Calculated properties

crystal & symmetry & case & method & mean atomic volume [A^3/atom] \\
\hline
rhombohedral Au1 H2 Li1 & R-3m, no. 166 & [11-20] axis strained uniaxially by -2% & r²SCAN & 10.6 \\